Q: What does DFT-PBEsol give for ScZr2MgN (P4/mmm) (+2.4% biaxial strain in the (001) plane)?
A: The average DOS within approximately ±0.2 eV of the Fermi level is 0.505 states/eV per atom, the E_strained − E_unstrained is 17.41 meV/atom and the mean in-plane stress σ∥ (positive = tensile) is 6.154 GPa.

Task: estimate the WC+SOC result for L12 ZrPt3.
Answer: average DOS within approximately ±0.2 eV of the Fermi level 0.184 states/eV per atom and mean Fermi speed 3.450 10⁵ m/s

Q: What does DFT-PBEsol give for CaScCu2Pb2 (P-3m1, #164)?
A: The average DOS within approximately ±0.2 eV of the Fermi level is 0.474 states/eV per atom.

Task: estimate the mBEEF result for Zr3VN4 (Pmm2, #25).
Answer: average DOS within approximately ±0.2 eV of the Fermi level 0.483 states/eV per atom

Task: estimate the DFT-HSE06 result for Ta2NbWRu2 (Cmmm, #65).
Answer: average DOS within approximately ±0.2 eV of the Fermi level 0.383 states/eV per atom, isotropic shear modulus μ (Hill approximation) 131.1 GPa, Hill-averaged Young's modulus 339.0 GPa, VRH Poisson's ratio 0.293, longitudinal acoustic velocity (polycrystalline average) 5.536 km/s and shear sound speed (polycrystalline) 2.997 km/s

Q: What does HISS give for Ti2Mo (Fmmm, #69)?
A: The average DOS within approximately ±0.2 eV of the Fermi level is 1.019 states/eV per atom and the mean Fermi speed is 3.050 10⁵ m/s.

Q: What does DFT-HSE06 give for ZrPt2 (Immm) (on the lattice of NbPt2)?
A: The average DOS within approximately ±0.2 eV of the Fermi level is 0.394 states/eV per atom and the mean Fermi speed is 7.294 10⁵ m/s.

Q: What does DFT-r2SCAN give for YHf2N3 (P-3m1, #164) (uniaxial [0001] strain of -2%)?
A: The average DOS within approximately ±0.2 eV of the Fermi level is 0.241 states/eV per atom, the E_strained − E_unstrained is 5.994 meV/atom and the longitudinal stress in uniaxial tension (+) or compression (−) is -7.722 GPa.